Relaxed structures from a DFT study of Mo on Al's site in InAlP2 (P-4m2)

They can include metastable forms and reference structures, such as a clean host or a free molecule. Learned potentials proposed many of the starting structures, and made any amorphous part.

A periodic cell (Al23In24MoP48, charge +2, atomic moments summing to 0.9 μB), relaxed in r2SCAN:
96
Lattice="0 8.0328 11.3876 8.0328 -12.0491 0 8.0328 12.0491 0" pbc="T T T"
In 8.043 -0.004 0.004
In 12.039 -0.001 0.004
In 8.043 4.018 0.01
In 12.036 4.023 0.011
P 8.027 -6.034 1.545
P 4.021 -1.998 1.547
P 12.05 -2.012 1.547
P 4.024 6.014 1.542
P 8.023 10.054 1.542
P 8.058 -10.035 1.6
P 8.03 -2.014 1.55
P 3.98 2.006 1.612
P 8.03 2.005 1.552
P 12.047 2.01 1.552
P 8.03 6.027 1.552
P 12.048 6.031 1.556
Al 6.018 -6.016 2.845
Al 10.042 -5.99 2.807
Al 6.029 -2.016 2.845
Al 10.039 -2.011 2.837
Al 6.029 6.032 2.845
Al 10.037 6.03 2.844
Al 6.015 10.035 2.844
Al 10.036 10.007 2.807
Mo 1.999 2.01 2.862
Al 6.064 2.011 2.888
Al 10.037 2.012 2.856
Al 14.012 2.01 2.887
P 6.024 -4.016 4.139
P 10.043 -4.021 4.136
P 2.006 0.013 4.11
P 6.025 -0.008 4.141
P 10.041 -0.006 4.131
P 14.056 -0.007 4.142
P 2.006 4.004 4.115
P 6.026 4.026 4.146
P 10.041 4.027 4.143
P 14.058 4.027 4.144
P 6.027 8.033 4.136
P 10.04 8.039 4.141
In 8.032 -4.008 5.678
In 4.056 0.009 5.721
In 8.046 0.007 5.694
In 12.035 0.004 5.695
In 4.061 4.006 5.73
In 8.043 4.018 5.706
In 12.04 4.015 5.704
In 16.022 4.008 5.727
In 4.019 8.041 5.678
In 8.031 8.028 5.685
In 12.051 8.025 5.685
In 7.988 12.058 5.726
P 8.036 -6.013 7.233
P 8.027 -2.008 7.231
P 8.027 2.006 7.246
P 12.052 2.004 7.246
P 4.012 6.035 7.232
P 8.03 6.032 7.244
P 12.049 6.028 7.243
P 4.02 10.038 7.234
P 8.04 10.034 7.238
P 12.039 10.036 7.232
P 4.012 2.004 7.263
P 8.031 14.054 7.264
Al 6.025 -2 8.526
Al 10.039 -2.006 8.508
Al 10.039 2.019 8.529
Al 2.007 6.017 8.528
Al 6.022 6.019 8.537
Al 10.038 6.027 8.54
Al 14.054 6.018 8.536
Al 6.02 10.042 8.53
Al 10.039 10.042 8.545
Al 6.033 2.013 8.554
Al 6.009 14.058 8.555
Al 10.037 14.058 8.562
P 6.012 -0.01 9.846
P 10.04 -0.007 9.813
P 2.008 4.025 9.835
P 6.021 4.02 9.843
P 10.04 4.016 9.831
P 14.061 4.017 9.841
P 2.009 8.041 9.812
P 6.028 8.038 9.841
P 10.041 8.035 9.832
P 14.052 8.047 9.833
P 6.034 12.035 9.846
P 10.041 12.046 9.836
In 8.043 0.041 11.346
In 0.009 8 11.345
In 4.005 7.995 11.347
In 4.003 12.085 11.348
In 4.014 4.011 11.381
In 8.037 4.023 11.375
In 12.045 4.025 11.375
In 8.034 16.059 11.382

A periodic cell (Al11In12MoP24, charge +2, net moment 1 μB), relaxed in HSE06:
48
Lattice="-4.0164 -8.0328 -5.6938 4.0164 -8.0328 5.6938 -8.0328 4.0164 5.6938" pbc="T T T"
Al -6.07 -6.023 -2.79
Mo -2.016 -6.027 -2.846
P -2.013 -8.023 -1.61
P -2.02 -4.032 -1.607
P -2.012 -12.059 -1.544
P -6.024 -8.045 -1.547
P -6.019 -3.991 -1.535
In -4.051 -8.02 0.024
In -8.053 -4.046 -0.021
In -4.049 -4.031 0.043
P -0.017 -10.051 1.539
P -4.003 -10.039 1.532
P -8.027 -6.018 1.545
P -4.018 -2.005 1.545
P -0.025 -2.003 1.545
P 0.023 -14.052 1.618
P -4.01 -6.029 1.561
P -0.009 -6.032 1.558
P -8.07 -1.995 1.629
Al -6.021 -10.034 2.816
Al -2.019 -10.028 2.848
Al -10.045 -6.069 2.798
Al -6.022 -6.023 2.846
Al -2.013 -6.027 2.868
Al -5.984 -2.005 2.902
Al -2.022 -2.021 2.858
P -6.015 -12.034 4.122
P -6.02 -8.04 4.124
P -6.025 -4.026 4.147
P -2.006 -4.02 4.148
P -6.03 0.018 4.149
P -2.001 -8.042 4.16
P 2.003 -8.025 4.15
In -8.013 -7.999 5.648
In -4.028 -7.982 5.659
In 0.002 -8.025 5.707
In -8.001 -4.003 5.705
In -4.006 -4.013 5.691
In -0.005 -4.016 5.693
In -8.008 -0.017 5.714
In -4.017 -0.005 5.695
P -4.005 -6.026 7.247
P 0.011 -6.017 7.24
P -4.019 -2.009 7.234
Al -6.026 -5.984 8.494
Al -1.991 -6.021 8.536
Al -6.016 -2.009 8.532
In -3.996 -4.058 11.343

A periodic cell (Al11In12MoP24, charge +1, net moment 2 μB), relaxed in HSE06:
48
Lattice="-4.0164 -8.0328 -5.6938 4.0164 -8.0328 5.6938 -8.0328 4.0164 5.6938" pbc="T T T"
Al -6.051 -6.026 -2.823
Mo -2.01 -6.027 -2.841
P -6.027 -8.04 -1.55
P -2.016 -8.037 -1.562
P -2.016 -4.013 -1.563
P -2.008 -12.052 -1.544
P -6.024 -4.009 -1.548
In -4.044 -8.031 0.017
In -8.04 -4.033 -0.01
In -4.042 -4.023 0.022
P -4.015 -10.042 1.547
P -0.011 -10.044 1.545
P -8.03 -6.023 1.544
P -4.017 -2.008 1.545
P -0.012 -2.005 1.545
P 0.005 -14.053 1.56
P -4.017 -6.028 1.551
P 0.002 -6.028 1.551
P -8.042 -2.001 1.564
Al -6.026 -10.039 2.842
Al -10.042 -6.052 2.817
Al -6.025 -6.022 2.848
Al -2.016 -10.033 2.851
Al -2.009 -6.025 2.851
Al -6.001 -2.005 2.876
Al -2.014 -2.017 2.852
P -6.019 -12.047 4.139
P -6.019 -8.032 4.137
P -2.007 -8.033 4.149
P -6.024 -4.018 4.147
P -2.008 -4.02 4.143
P -6.029 0.008 4.148
P 2.005 -8.029 4.151
In -8.02 -8.009 5.671
In -4.02 -8.002 5.68
In -0.002 -8.03 5.699
In -8.012 -4.01 5.702
In -4.009 -4.011 5.693
In -0.004 -4.012 5.693
In -8.016 -0.006 5.708
In -4.017 -0.003 5.696
In -8.021 3.994 5.672
P -4.01 -6.02 7.241
P 0.001 -6.019 7.236
P -4.016 -2.007 7.24
Al -6.024 -5.997 8.51
Al -2.002 -6.024 8.539
Al -6.017 -2.008 8.537

A periodic cell (Al11In12MoP24, net moment 1 μB), relaxed in HSE06:
48
Lattice="-4.0164 -8.0328 -5.6938 4.0164 -8.0328 5.6938 -8.0328 4.0164 5.6938" pbc="T T T"
Al -6.035 -6.027 -2.851
P -2.005 -12.052 -1.553
P -2.013 -8.021 -1.56
P -6.018 -4.017 -1.553
P -2.007 -4.02 -1.567
P -6.023 -8.036 -1.55
In -4.012 -12.049 -0.003
In -8.028 -8.028 0
In -4.018 -8.035 0.005
In -8.024 -4.01 -0.002
In -4.013 -4.019 0.004
In -0.001 -4.005 0.001
P 0.005 -14.055 1.548
P -4.015 -10.044 1.547
P -0.002 -10.045 1.537
P -8.023 -6.018 1.543
P -4.01 -6.026 1.546
P 0.007 -6.022 1.536
P -4.001 -2.007 1.543
P 0.009 -1.998 1.547
P -8.031 -1.995 1.557
Al -6.023 -10.043 2.846
Al -2.006 -10.042 2.843
Al -10.031 -6.027 2.842
Al -6.017 -6.022 2.846
Al -1.999 -6.021 2.84
Mo -10.037 -2.008 2.84
Al -6.004 -2.003 2.847
Al -1.996 -2.006 2.843
P -6.015 -12.05 4.145
P -6.013 -8.033 4.138
P -1.998 -8.031 4.135
P 2.008 -8.028 4.136
P -6.018 -4.013 4.143
P -2.001 -4.014 4.138
P -6.023 0.005 4.149
In -8.023 -8.03 5.677
In -4.005 -8.024 5.685
In 0.006 -8.031 5.691
In -8.028 -4.014 5.688
In -4.008 -4.016 5.69
P -4.012 -6.021 7.237
P -0.007 -6.023 7.236
P -4.013 -2.007 7.236
Al -6.025 -6.015 8.528
Al -2.008 -6.025 8.541
Al -6.021 -2.007 8.532
In -4.011 -4.017 11.373

A periodic cell (Al11In12MoP24, charge -1), relaxed in HSE06:
48
Lattice="-4.0164 -8.0328 -5.6938 4.0164 -8.0328 5.6938 -8.0328 4.0164 5.6938" pbc="T T T"
Al -6.025 -6.023 -2.881
Al -2.002 -10.013 -2.839
P -2.015 -12.036 -1.568
P -6.029 -8.022 -1.552
P -2.013 -7.991 -1.572
P -6.017 -4.024 -1.571
P -2.013 -4.03 -1.577
In -0.012 -16.039 -0.008
In -0.014 -12.051 -0.007
In -4.015 -12.037 -0.01
In -8.033 -8.011 -0.002
In -4 -8.032 -0.014
In -0.024 -8.037 -0.016
In -8.008 -3.983 -0.004
In -3.997 -3.995 -0.018
In -0.028 -3.975 -0.014
P 0.01 -14.045 1.539
P -4.023 -10.035 1.549
P 0.004 -10.037 1.539
P -8.028 -6.004 1.542
P -4.019 -6.014 1.531
P 0.003 -6.007 1.519
P -4.01 -1.995 1.546
P -8.042 -1.993 1.552
P 0.01 -1.982 1.55
Al -2.003 -10.042 2.837
Al -6.019 -6.015 2.843
Al -2.003 -6.012 2.822
Al 1.995 -6.013 2.831
Mo -10.04 -1.999 2.829
Al -6.023 -1.989 2.83
Al -1.998 -1.99 2.838
Al -6.029 -10.033 2.853
Al 2.005 -10.041 2.851
P -6.023 -12.043 4.149
P -6.022 -8.021 4.145
P -2.004 -8.021 4.121
P 2.002 -8.021 4.125
P -6.029 -4.001 4.136
P -2.009 -4.005 4.132
P -6.03 0.015 4.149
In -4.002 -8.037 5.693
In 0 -8.027 5.681
In -4.021 -4.008 5.685
P -4.019 -6.012 7.232
P -0.02 -6.016 7.228
P -4.019 -1.996 7.236
Al -2.019 -6.012 8.542

A periodic cell (Al11In12MoP24, charge -2, net moment 1 μB), relaxed in HSE06 with forces of up to 0.13 eV/Å left:
48
Lattice="-4.0164 -8.0328 -5.6938 4.0164 -8.0328 5.6938 -8.0328 4.0164 5.6938" pbc="T T T"
Al -6.063 -6.033 -2.877
Al -2.001 -9.979 -2.809
P -2.024 -12.027 -1.565
P -2.012 -7.918 -1.618
P -2.014 -4.114 -1.623
P -6.016 -4.036 -1.571
P -6.024 -8.025 -1.539
In -0.039 -16.028 0.021
In -0.038 -12.068 0.019
In -4.02 -12.041 0.009
In -8.032 -8.012 0.008
In -3.962 -8.043 -0.037
In -0.059 -8.04 -0.04
In -7.993 -3.986 0.01
In -3.964 -4.004 -0.041
In -0.061 -3.973 -0.045
P -0.006 -10.035 1.542
P -4.013 -6.024 1.528
P 0.005 -6.006 1.509
P -0.066 -14.047 1.566
P -4.036 -10.037 1.568
P -8.024 -6.011 1.559
P -7.929 -1.999 1.556
P -3.958 -2.009 1.555
P 0.03 -1.99 1.552
Mo -10.015 -2.004 2.686
Al -2.009 -10.052 2.844
Al -1.997 -6.015 2.816
Al 1.98 -6.015 2.842
Al -5.963 -1.994 2.836
Al -1.964 -1.99 2.849
Al 1.98 -10.083 2.884
Al -6.034 -10.043 2.879
Al -6.005 -6.021 2.852
P -2.01 -8.021 4.122
P 1.991 -8.035 4.125
P -6.025 -4.006 4.145
P -2.007 -4.013 4.141
P -6.035 -12.048 4.181
P -6.03 -8.027 4.166
P -6.027 0.011 4.157
In -3.998 -8.046 5.713
In -0.008 -8.041 5.695
In -4.024 -4.016 5.698
P -4.047 -6.016 7.25
P -0.064 -6.023 7.237
P -4.024 -2 7.252
Al -2.048 -6.012 8.561

A periodic cell (Al11In12MoP24, charge +3), relaxed in HSE06 with forces of up to 0.12 eV/Å left:
48
Lattice="-4.0164 -8.0328 -5.6938 4.0164 -8.0328 5.6938 -8.0328 4.0164 5.6938" pbc="T T T"
Al -6.093 -6.018 -2.781
Mo -2.016 -6.03 -2.832
P -6.023 -8.046 -1.564
P -2.003 -7.999 -1.62
P -2.018 -4.074 -1.612
P -2.013 -12.065 -1.532
P -6.021 -3.982 -1.545
In -4.074 -8.016 0.026
In -8.06 -4.079 -0.036
In -4.08 -4.039 0.054
P -4.002 -10.036 1.522
P -8.028 -6.022 1.549
P -4.023 -2.005 1.533
P 0.075 -14.062 1.637
P -0.018 -10.048 1.555
P -4.009 -6.035 1.561
P -0.009 -6.038 1.569
P -8.123 -1.996 1.638
P -0.03 -2.015 1.555
Al -6.018 -10.027 2.806
Al -2.03 -10.014 2.847
Al -10.044 -6.094 2.793
Al -6.022 -6.024 2.844
Al -2.016 -6.025 2.873
Al -5.968 -2.006 2.907
Al -2.035 -2.031 2.861
P -6.014 -12.024 4.115
P -6.016 -8.042 4.125
P -6.026 -4.027 4.137
P -6.033 0.021 4.134
P -2 -8.039 4.165
P 2.005 -8.018 4.162
P -2.011 -4.023 4.15
In -8.004 -7.967 5.639
In -4.027 -7.949 5.648
In -8.002 3.938 5.641
In -0.001 -8.021 5.707
In -7.972 -3.999 5.717
In -4.008 -4.005 5.69
In -0.012 -4.012 5.692
In -7.974 -0.029 5.728
In -4.018 -0.004 5.683
P 0.013 -6.014 7.232
P -4.017 -2.002 7.228
P -4.004 -6.021 7.258
Al -6.021 -5.96 8.494
Al -1.983 -6.014 8.534
Al -6.006 -2.008 8.53

A periodic cell (Al11In12MoP24, charge -3), relaxed in HSE06 with forces of up to 0.13 eV/Å left:
48
Lattice="-4.0164 -8.0328 -5.6938 4.0164 -8.0328 5.6938 -8.0328 4.0164 5.6938" pbc="T T T"
Al -5.983 -6.054 -2.906
Al -2.019 -9.967 -2.808
P -2.012 -7.87 -1.671
P -2.026 -4.187 -1.679
P -2.048 -12.033 -1.571
P -6.02 -4.078 -1.57
P -6 -8.024 -1.525
In -0.106 -3.987 -0.06
In -0.074 -16 0.028
In -0.066 -12.134 0.025
In -3.923 -8.071 -0.029
In -0.105 -8.051 -0.044
In -8.022 -8.028 0.009
In -8.045 -4.063 -0.033
In -3.948 -4 -0.046
P -7.761 -2.033 1.416
P -0.033 -10.062 1.522
P -4.013 -6.035 1.531
P -0.012 -6.017 1.509
P 0.02 -2 1.539
P 0.09 -14.062 1.616
P -4.046 -10.069 1.594
P -8.031 -6.038 1.57
P -3.952 -2.021 1.597
Mo -9.793 -2.016 2.595
Al -2.009 -6.036 2.822
Al -6.049 -10.074 2.875
Al -2.019 -10.082 2.862
Al 1.952 -10.132 2.874
Al -6.001 -6.036 2.852
Al 1.957 -6.035 2.852
Al -5.942 -2.012 2.887
Al -1.956 -1.99 2.867
P 1.958 -8.073 4.119
P -6.078 -8.05 4.136
P -2.042 -8.039 4.132
P -2.012 -4.028 4.144
P -6.083 -12.087 4.156
P -6.035 -4.029 4.167
P -6.034 0.001 4.174
In -0.039 -8.083 5.699
In -4.082 -8.033 5.697
In -4.026 -4.038 5.708
In -0.015 -4.029 5.716
P -0.03 -6.055 7.238
P -4.056 -6.033 7.257
P -4.044 -2.018 7.257
Al -2.035 -6.041 8.546

A periodic cell (Al11In12MoP24, charge -1), relaxed in HSE06:
48
Lattice="-4.0164 -8.0328 -5.6938 4.0164 -8.0328 5.6938 -8.0328 4.0164 5.6938" pbc="T T T"
Al -1.997 -10.003 -2.815
Al -6.116 -6.033 -2.846
P -2.016 -12.043 -1.554
P -2.01 -7.945 -1.599
P -2.012 -4.102 -1.61
P -6.028 -8.035 -1.536
P -6.031 -4.026 -1.549
In -0.021 -12.061 0.014
In -4.016 -12.048 0.012
In -8.029 -8.02 0.021
In -3.978 -8.036 -0.025
In -0.035 -8.032 -0.031
In -8.009 -3.995 0.031
In -3.98 -4.026 -0.03
In -0.044 -4.007 -0.032
In -0.03 0.008 0.016
P -0.014 -10.039 1.54
P -4.011 -6.029 1.54
P 0.003 -6.021 1.525
P -3.941 -2.019 1.541
P 0.033 -2.011 1.548
P -0.141 -14.059 1.558
P -4.029 -10.038 1.558
P -8.016 -6.017 1.57
P -7.895 -1.994 1.574
Mo -10.044 -2.011 2.653
Al -2.015 -10.05 2.848
Al -1.999 -6.019 2.833
Al 1.992 -6.025 2.847
Al -1.959 -2.003 2.85
Al 1.977 -10.073 2.873
Al -6.028 -10.042 2.873
Al -6.003 -6.027 2.865
Al -5.925 -2.003 2.852
P -2.004 -8.027 4.133
P 1.993 -8.038 4.135
P -2.003 -4.016 4.148
P -6.028 -12.041 4.186
P -6.021 -8.036 4.176
P -6.013 -4.013 4.155
P -6.02 0.002 4.164
In -3.99 -8.036 5.715
In -0.003 -8.037 5.701
In -4.011 -4.019 5.708
P -0.083 -6.024 7.246
P -4.046 -6.02 7.258
P -4.019 -2.005 7.257
Al -2.054 -6.017 8.574

A periodic cell (Al11In12MoP24, charge -2, net moment 3 μB), relaxed in HSE06:
48
Lattice="-4.0164 -8.0328 -5.6938 4.0164 -8.0328 5.6938 -8.0328 4.0164 5.6938" pbc="T T T"
Al -6.057 -6.03 -2.87
Al -2.008 -9.942 -2.798
P -2.032 -12.011 -1.585
P -2.003 -7.896 -1.561
P -1.99 -4.119 -1.598
P -5.993 -4.032 -1.558
P -6.01 -8.015 -1.52
In -0.021 -12.063 -0.021
In -4.009 -12.043 0.006
In -8.036 -7.998 0.007
In -3.952 -8.029 0.002
In -0.056 -8.03 0.004
In -8.003 -3.973 -0.011
In -3.942 -4.009 -0.021
In -0.056 -3.971 -0.008
P -0.121 -14.046 1.48
P -0.003 -10.065 1.536
P 0.004 -5.998 1.532
P -7.92 -1.975 1.505
P -4.026 -10.048 1.572
P -8.035 -5.988 1.555
P -4.012 -6.011 1.555
P -3.953 -1.998 1.557
P 0.033 -1.964 1.554
Mo -10.051 -2 2.643
Al -1.996 -10.054 2.845
Al -1.991 -6.007 2.831
Al -5.975 -1.988 2.827
Al 1.982 -10.112 2.867
Al -6.033 -10.043 2.858
Al -6.02 -6 2.85
Al 1.984 -6.011 2.852
Al -1.961 -1.976 2.855
P -6.031 -8.023 4.132
P -1.988 -8.018 4.112
P 1.983 -8.05 4.101
P -2.007 -3.999 4.148
P -6.031 -12.048 4.153
P -6.043 -3.991 4.153
P -6.038 0.01 4.159
In -4.007 -8.039 5.675
In 0.005 -8.033 5.69
In 3.982 -8.01 5.673
In -4.031 -4.011 5.694
P -4.046 -6.023 7.231
P -0.058 -6.022 7.243
P -4.028 -1.993 7.244
Al -2.051 -6.021 8.545

A periodic cell (Al11In12MoP24, charge -2, net moment 5 μB), relaxed in HSE06:
48
Lattice="-4.0164 -8.0328 -5.6938 4.0164 -8.0328 5.6938 -8.0328 4.0164 5.6938" pbc="T T T"
Al -6.055 -6.023 -2.894
Al -2 -10.013 -2.812
P -2.03 -12.05 -1.592
P -6.006 -4.029 -1.584
P -2.003 -8.078 -1.529
P -6.008 -8.016 -1.548
P -2.008 -3.936 -1.536
In -0.033 -12.068 -0.006
In -4.008 -12.041 -0.003
In -0.038 -8.052 -0.012
In -8.022 -8.003 -0.006
In -3.971 -8.037 -0.011
In -7.999 -3.982 0.002
In -3.983 -3.98 -0.026
In -0.045 -3.955 -0.015
P -0.124 -14.049 1.487
P 0.005 -10.057 1.544
P -4.013 -6.007 1.532
P -0.005 -6.001 1.499
P -7.899 -2.002 1.503
P -4.036 -10.045 1.57
P -8.028 -6.009 1.556
P -3.968 -1.982 1.567
P 0.043 -1.967 1.557
Al -1.998 -10.046 2.835
Al -6.013 -6.012 2.849
Al -1.993 -6.01 2.813
Al 1.976 -6.013 2.825
Mo -10.041 -1.994 2.76
Al -5.981 -1.985 2.827
Al -1.96 -1.982 2.839
Al -6.038 -10.045 2.865
Al 1.984 -10.04 2.867
P -6.029 -8.027 4.147
P -1.999 -8.012 4.104
P 1.985 -8.01 4.096
P -6.025 -3.997 4.148
P -2.001 -4.004 4.131
P -6.035 -12.043 4.167
P -6.035 0.016 4.159
In -3.999 -8.054 5.699
In 0.003 -8.028 5.679
In 3.977 -7.997 5.692
In -4.014 -4.014 5.69
P -4.044 -6.019 7.239
P -0.063 -6.017 7.238
P -4.027 -1.993 7.237
Al -2.048 -6.01 8.55

A periodic cell (Al11In12MoP24, charge +2, net moment 1 μB), relaxed in DD-RSH-CAM:
48
Lattice="-4.0164 -8.0328 -5.6938 4.0164 -8.0328 5.6938 -8.0328 4.0164 5.6938" pbc="T T T"
Al -6.069 -6.023 -2.79
Mo -2.016 -6.027 -2.846
P -2.012 -12.058 -1.55
P -6.023 -8.046 -1.553
P -2.012 -8.022 -1.617
P -2.022 -4.032 -1.614
P -6.017 -3.991 -1.541
In -4.048 -8.02 0.023
In -8.052 -4.042 -0.022
In -4.046 -4.031 0.043
P -0.017 -10.054 1.545
P -4.003 -10.04 1.538
P 0.021 -14.052 1.624
P -8.028 -6.016 1.55
P -4.011 -6.03 1.567
P -0.009 -6.032 1.565
P -8.069 -1.995 1.636
P -4.019 -2.004 1.551
P -0.025 -2.001 1.552
Al -6.02 -10.034 2.817
Al -2.019 -10.028 2.848
Al -10.045 -6.068 2.799
Al -6.022 -6.023 2.846
Al -2.013 -6.027 2.868
Al -5.984 -2.004 2.903
Al -2.023 -2.021 2.859
P -6.014 -12.034 4.115
P -6.02 -8.039 4.117
P 2.004 -8.025 4.145
P -6.027 -4.027 4.142
P -2.006 -4.021 4.142
P -6.032 0.018 4.144
P -2 -8.042 4.153
In -8.013 -8.003 5.648
In -4.028 -7.985 5.659
In 0.003 -8.025 5.707
In -8.003 -4.005 5.705
In -4.006 -4.013 5.69
In -0.004 -4.015 5.693
In -8.012 -0.016 5.714
In -4.017 -0.005 5.694
P 0.012 -6.017 7.245
P -4.019 -2.009 7.24
P -4.005 -6.028 7.253
Al -6.026 -5.985 8.495
Al -1.99 -6.021 8.536
Al -6.016 -2.009 8.533
In -3.995 -4.055 11.344

A periodic cell (Al11In12MoP24, charge +1, net moment 2 μB), relaxed in DD-RSH-CAM:
48
Lattice="-4.0164 -8.0328 -5.6938 4.0164 -8.0328 5.6938 -8.0328 4.0164 5.6938" pbc="T T T"
Al -6.051 -6.026 -2.823
Mo -2.01 -6.027 -2.841
P -6.027 -8.04 -1.557
P -2.016 -8.038 -1.567
P -6.024 -4.009 -1.554
P -2.016 -4.011 -1.568
P -2.008 -12.052 -1.549
In -4.044 -8.031 0.017
In -8.04 -4.032 -0.01
In -4.041 -4.024 0.022
P -8.03 -6.023 1.55
P 0.003 -14.053 1.564
P -4.015 -10.042 1.553
P -0.012 -10.044 1.551
P -4.017 -6.028 1.557
P 0.002 -6.028 1.557
P -8.04 -2.001 1.568
P -4.018 -2.008 1.551
P -0.012 -2.005 1.551
Al -6.026 -10.038 2.843
Al -10.042 -6.052 2.817
Al -6.025 -6.022 2.848
Al -2.016 -10.033 2.851
Al -2.008 -6.025 2.851
Al -6.002 -2.005 2.876
Al -2.014 -2.017 2.852
P -6.019 -12.047 4.132
P -6.019 -8.031 4.131
P -2.007 -8.033 4.143
P 2.005 -8.029 4.145
P -6.024 -4.018 4.141
P -2.008 -4.02 4.137
P -6.029 0.009 4.142
In -8.02 -8.009 5.671
In -4.02 -8.002 5.68
In -0.001 -8.03 5.699
In -8.012 -4.011 5.702
In -4.009 -4.011 5.693
In -0.004 -4.012 5.693
In -8.016 -0.006 5.708
In -4.017 -0.003 5.696
In -8.02 3.994 5.672
P -4.01 -6.02 7.247
P 0.001 -6.019 7.242
P -4.016 -2.007 7.246
Al -6.024 -5.997 8.51
Al -2.002 -6.023 8.539
Al -6.017 -2.009 8.537

A periodic cell (Al11In12MoP24, net moment 1 μB), relaxed in DD-RSH-CAM:
48
Lattice="-4.0164 -8.0328 -5.6938 4.0164 -8.0328 5.6938 -8.0328 4.0164 5.6938" pbc="T T T"
Al -6.035 -6.027 -2.851
P -2.005 -12.052 -1.559
P -6.022 -8.036 -1.556
P -2.013 -8.022 -1.566
P -6.017 -4.018 -1.559
P -2.009 -4.018 -1.572
In -4.012 -12.049 -0.004
In -8.027 -8.028 0.001
In -4.017 -8.034 0.004
In -8.023 -4.01 -0.002
In -4.012 -4.019 0.004
In -0.002 -4.006 0
P -0.002 -10.046 1.543
P -8.023 -6.019 1.549
P 0.006 -6.023 1.542
P -4.001 -2.007 1.549
P 0.002 -14.053 1.553
P -4.015 -10.043 1.552
P -4.011 -6.026 1.552
P -8.029 -1.997 1.563
P 0.008 -1.999 1.551
Al -6.023 -10.042 2.845
Al -2.005 -10.042 2.844
Al -10.032 -6.027 2.842
Al -6.017 -6.021 2.847
Al -1.999 -6.022 2.841
Mo -10.038 -2.008 2.839
Al -6.004 -2.002 2.847
Al -1.995 -2.006 2.843
P -6.014 -12.049 4.138
P -6.014 -8.033 4.132
P -1.999 -8.032 4.13
P 2.009 -8.027 4.131
P -6.018 -4.013 4.137
P -2.001 -4.014 4.132
P -6.023 0.005 4.144
In -8.023 -8.03 5.677
In -4.006 -8.025 5.686
In 0.006 -8.032 5.691
In -8.029 -4.016 5.688
In -4.007 -4.016 5.689
P -4.012 -6.022 7.242
P -0.008 -6.023 7.242
P -4.014 -2.007 7.242
Al -6.024 -6.015 8.529
Al -2.009 -6.024 8.541
Al -6.021 -2.007 8.533
In -4.009 -4.016 11.373

A periodic cell (Al11In12MoP24, charge -1), relaxed in DD-RSH-CAM:
48
Lattice="-4.0164 -8.0328 -5.6938 4.0164 -8.0328 5.6938 -8.0328 4.0164 5.6938" pbc="T T T"
Al -6.026 -6.023 -2.883
Al -2.002 -10.013 -2.837
P -2.015 -12.036 -1.574
P -6.028 -8.021 -1.558
P -2.013 -7.992 -1.578
P -6.017 -4.024 -1.577
P -2.013 -4.029 -1.581
In -0.012 -16.039 -0.008
In -0.014 -12.051 -0.007
In -4.015 -12.037 -0.01
In -8.033 -8.011 -0.002
In -3.999 -8.033 -0.014
In -0.025 -8.038 -0.017
In -8.007 -3.982 -0.004
In -3.997 -3.994 -0.019
In -0.029 -3.974 -0.015
P 0.008 -14.045 1.543
P 0.005 -10.037 1.545
P -8.029 -6.004 1.548
P -4.019 -6.014 1.536
P 0.003 -6.008 1.523
P -4.023 -10.035 1.555
P -8.04 -1.993 1.557
P -4.009 -1.996 1.552
P 0.01 -1.982 1.556
Al -2.002 -10.043 2.838
Al -6.019 -6.014 2.843
Al -2.003 -6.011 2.822
Al 1.995 -6.013 2.832
Mo -10.041 -1.998 2.827
Al -6.023 -1.989 2.829
Al -1.997 -1.99 2.838
Al -6.029 -10.033 2.854
Al 2.005 -10.041 2.853
P -6.022 -12.043 4.144
P -6.021 -8.021 4.139
P -2.004 -8.021 4.114
P 2.002 -8.021 4.119
P -6.029 -4 4.131
P -2.009 -4.005 4.125
P -6.03 0.015 4.143
In -4.001 -8.037 5.693
In 0 -8.027 5.681
In -4.021 -4.008 5.685
P -4.02 -6.012 7.238
P -0.021 -6.016 7.233
P -4.019 -1.997 7.242
Al -2.019 -6.012 8.543

A periodic cell (Al11In12MoP24, charge -2, net moment 1 μB), relaxed in DD-RSH-CAM with forces of up to 0.13 eV/Å left:
48
Lattice="-4.0164 -8.0328 -5.6938 4.0164 -8.0328 5.6938 -8.0328 4.0164 5.6938" pbc="T T T"
Al -6.064 -6.033 -2.879
Al -2.001 -9.98 -2.807
P -2.024 -12.028 -1.57
P -2.014 -7.92 -1.622
P -2.016 -4.111 -1.628
P -6.016 -4.037 -1.578
P -6.024 -8.024 -1.545
In -0.04 -16.026 0.022
In -0.038 -12.069 0.019
In -4.019 -12.041 0.009
In -8.031 -8.012 0.008
In -3.962 -8.043 -0.037
In -0.06 -8.04 -0.042
In -7.992 -3.986 0.01
In -3.965 -4.004 -0.041
In -0.062 -3.972 -0.047
P -0.007 -10.034 1.546
P -4.013 -6.025 1.533
P 0.005 -6.006 1.512
P -0.064 -14.047 1.573
P -4.037 -10.036 1.574
P -8.024 -6.01 1.566
P -7.928 -2 1.561
P -3.955 -2.01 1.561
P 0.032 -1.992 1.556
Mo -10.013 -2.004 2.687
Al -2.01 -10.052 2.844
Al -1.997 -6.015 2.815
Al 1.98 -6.015 2.842
Al -5.961 -1.994 2.834
Al -1.961 -1.99 2.849
Al 1.979 -10.082 2.885
Al -6.034 -10.043 2.881
Al -6.005 -6.021 2.852
P -2.009 -8.02 4.116
P 1.99 -8.034 4.12
P -6.025 -4.005 4.139
P -2.006 -4.013 4.135
P -6.036 -12.048 4.177
P -6.03 -8.026 4.162
P -6.027 0.011 4.151
In -3.997 -8.046 5.713
In -0.009 -8.041 5.696
In -4.023 -4.017 5.698
P -0.066 -6.023 7.244
P -4.049 -6.017 7.256
P -4.024 -2.001 7.258
Al -2.05 -6.011 8.561
